{"compound": "SiO2 on Si(110)", "system": "Si dangling bond (backed by three Si, a centre of the Pb family) near the interface, 0.7 Å into the Si from interface 2, total charge 0, reaction: Si• + H2O → Si-OH + H", "method": "LC-ωPBE", "remark": "one path at one site in one model; the bonds that change differ from those named; the released atom ends up bonded, not free; the products have a lower arrangement; not checked against measurements", "energy change from the isolated neutral dangling bond and gaseous H2O to the final state [eV]": 0.83}
{"compound": "threefold-coordinated Ge atom with one dangling bond and three Ge neighbours, near the interface between GeO2 and Ge(001)", "system": "1.5 Å into the Ge from interface 2, total charge 0, reaction: Ge• + H2O → Ge-OH + H", "method": "LC-ωPBE", "remark": "one path at one site in one model; the released atom ends up bonded, not free; an end point may not be fully relaxed; the path dips below its end; not checked against measurements", "energy change from the isolated neutral dangling bond and gaseous H2O to the final state [eV]": 1.03}